Simulation summary

Q: What does GGA-PBEsol give for Sc₄AgZn₂In (R3̄m)?
A: The density of states within about 0.4 eV of the Fermi energy is 0.881 states/eV per atom.

Q: What does HSE06 hybrid DFT give for a neutral vacancy on the Sr sublattice (next to 3 Ba and 5 Sr) in Ba₂Sr₇ (P3̄m1) (36-atom cell)?
A: The density of states within about 0.4 eV of the Fermi energy is 1.297 states/eV per atom.

Task: estimate the DFT-LDA result for Au₂InSn₃ (P6̄m2).
Answer: density of states within about 0.4 eV of the Fermi energy 0.449 states/eV per atom

Task: estimate the v2-sregTM result for Ba2Pd3AgIn4 (C222).
Answer: density of states within about 0.4 eV of the Fermi energy 0.598 states/eV per atom